Simulation summary

With PBEsol, we obtain for hexagonal C₄HfSiTi₆ in P6̄m2, No. 187 a bulk modulus of 173 GPa.